Simulation summary

Formula & Space group & System & Method & Remark & Result & lab value \\
\hline
monoclinic magnesium tungstate & - & Mg-site Fe & r2SCAN with HSE06 band edges & further charges may be stable & E(2+/3+) - E$_{VBM}$ 0.84 eV; E(+/2+) - E$_{VBM}$ 0.85 eV & - \\
O-Sn glass (33.3 at.% Sn, balance O) & - & Sn-site Mn, mean over sites, Fermi level at the valence band's top, against δ-Mn and grey Sn & r²SCAN & the same calculation in HSE06 failed its lab check; a learned potential made the glass; only 2 of 6 sites gave a value & formation energy E^f[X^q] at q = -2 3.85 eV & - \\
hexagonal Pt$_2$NdB & P6$_2$22 & - & r²SCAN & - & principal EFG component V$_{zz}$ at the Pt site 21.5 ×10²¹ V/m²; η$_Q$(Pt) 0.55 & - \\
Bi25GaO39 & P1 & Mg on Ga's site, in the growth that favours it most & r2SCAN with HSE06 band edges & further charges may be stable & formation energy (E$_F$ = E$_g$/2) 0.91 eV & - \\
xenotime-type holmium arsenate & - & vacancy on the As sublattice & r2SCAN with HSE06 band edges & - & unpaired electron count at charge +3 2 & - \\
hexagonal Sn$_2$Ir$_3$Sr & P6/mmm & - & r²SCAN & - & absolute value of eQV_zz/h at the iridium nucleus 160 MHz; highest Ir NQR frequency 79.9 MHz & - \\
tetragonal Cu$_2$SrO$_2$ & I4$_1$/amd & at the r²SCAN equilibrium geometry & G0W0 from r2SCAN & - & computed lowest direct bandgap 3.25 eV & band gap = 3.3 eV (298 K) \\
monoclinic C$_{16}$H$_{14}$AuI$_3$N$_2$S$_4$ & P2$_1$/m & - & r2SCAN+rVV10 & - & absolute value of eQV_zz/h at the gold nucleus 642 MHz; highest Au NQR frequency 332 MHz & - \\
monoclinic Re$_2$SbO$_6$ & C2/c & conduction electrons & HSE06 + spin-orbit coupling & - & S at carrier concentration 1e+18 cm⁻³ and T = 600 K -6 uV/K; S at carrier concentration 1e+19 cm⁻³ and T = 600 K -6 uV/K; S at carrier concentration 1e+21 cm⁻³ and T = 600 K -3 uV/K & - \\
orthorhombic Mn$_2$SrB$_6$ & Immm & - & r2SCAN + spin-orbit coupling & - & MAE density 0.067 MJ/m³; magnetic anisotropy energy (MAE) 0.018 meV per magnetic atom & - \\
Ca3Ir(CN)3 & P63/m & - & r²SCAN & - & absolute value of eQV_zz/h at the iridium nucleus 571 MHz; highest Ir NQR frequency 285 MHz; principal EFG component V$_{zz}$ at the C site -5.07 ×10²¹ V/m²; η$_Q$(C) 0.23 & - \\
monoclinic K$_2$VF$_5$·H$_2$O & C2/c & - & r2SCAN + spin-orbit coupling & - & V orbital magnetic moment (spin quantization axis along [1 0 −0.78]) -0.041 Bohr magnetons; V orbital magnetic moment (spin quantization axis along [0.58 0 1]) -0.038 Bohr magnetons & - \\
film of NbAs(001) (I4$_1$md) on GeTe(11$\bar{2}$0) (R3m) & - & - & r2SCAN+rVV10 & this method failed a lab check: work of separation & work of separation W$_{sep}$ 1.01 J/m² & - \\
BC8 silicon & - & - & HSE06 + spin-orbit coupling & - & S (undoped, τ ∝ 1/DOS, 300 K) -93 uV/K; S (undoped, τ ∝ 1/DOS, 600 K) -81 uV/K; S (undoped, τ ∝ 1/DOS, 900 K) -58 uV/K & - \\
tetragonal RhMn$_2$Hf$_3$ & P4/mmm & - & r²SCAN & - & magnon bandwidth W 433 meV; quadratic spin-wave dispersion coefficient 1150 meV Å²; exchange stiffness 3.3 pJ/m & - \\
cubic AgBa$_2$Sb & Fm$\bar{3}$m & interstitial H atom & DD-RSH-CAM & further charges may be stable & E(−/+) - E$_{VBM}$ 0.25 eV; E$_{CBM}$ - E(−/+) 0.08 eV & - \\